Calculated properties

crystal & space group & system & theory & remark & calculated band gap [eV] \\
\hline
Mg$_{2}$BeCd$_{3}$Te$_{6}$ & P3m1 & - & DFT-HSE06 & - & 1.97 \\
Pb$_{5}$SnS$_{5}$Se & Pm & - & r2SCANh & - & 0.64 \\
Sn4H8N2S2 & C2/c & -1% biaxial strain in the (001) plane & DFT-HSE06 & - & 2.48 \\
Hg$_{4}$ZnSe$_{2}$Te$_{3}$ & R3m & - & DFT-r2SCAN & - & 0.00 \\
InNbS$_{3}$ & P2$_{1}$/m & (100) in-plane biaxial strain of -0.5% & HSE06+D3(BJ) & - & 0.00 \\
Zr$_{2}$Fe$_{3}$Ni & R-3m & - & BEEF-vdW & not the ground state & 0.00 \\
Cs$_{2}$AlGaC$_{4}$O$_{12}$ & P-1 & +2% strain along [100], no Poisson relaxation & DFT-HSE06 & - & 6.07 \\
Mo$_{2}$Zr$_{2}$S$_{5}$Te$_{3}$ & P3m1 & same cell size and shape as Mo$_{2}$W$_{2}$S$_{5}$Te$_{3}$ & SOGGA & - & 0.00 \\